Formula & Symmetry & System & Method & Result \\
\hline
Ba$_{4}$CaSn$_{3}$O$_{12}$ & Im$\bar{3}$m & neutral oxygen vacancy (next to 1 Ca and 1 Sn), 40-site supercell & DFT-HSE06 & density of states within about 0.4 eV of the Fermi energy 0.554 states/eV per atom \\
WInO4 & Pmmm & - & LAK & density of states within about 0.4 eV of the Fermi energy 0.278 states/eV per atom \\
BaSrZn$_{2}$ & P4/mmm & neutral barium self-interstitial, 32-site supercell & DFT-PBEsol & density of states within about 0.4 eV of the Fermi energy 0.751 states/eV per atom \\
C15 TaCo$_{2}$ & Fd$\bar{3}$m & titanium-for-cobalt substitution, doped with 6.25% titanium & DFT (LDA) & density of states within about 0.4 eV of the Fermi energy 1.439 states/eV per atom; degree of spin polarisation around E$_{F}$ -5.44 %; net spin magnetic moment per cell 2.621 μB; maximum site-projected spin moment 0.286 μB \\
CoNiSi & Pnma & Mo substituting for Co, 25% Mo & DFT-r2SCAN & density of states within about 0.4 eV of the Fermi energy 0.516 states/eV per atom; degree of spin polarisation around E$_{F}$ -40.82 %; net spin magnetic moment per cell 4.45 μB; maximum site-projected spin moment 1.481 μB \\
TiNi$_{4}$Au & F$\bar{4}$3m & - & r2SCAN+rVV10 & density of states within about 0.4 eV of the Fermi energy 0.700 states/eV per atom \\
fluorite-type cobalt disilicide & Fm$\bar{3}$m & tin-for-cobalt substitution, 1-in-8 replacement & DFT (LDA) & density of states within about 0.4 eV of the Fermi energy 0.231 states/eV per atom \\
YSc$_{2}$Hf$_{3}$N$_{6}$ & C2/m & - & DFT-HSE06 & density of states within about 0.4 eV of the Fermi energy 0.197 states/eV per atom \\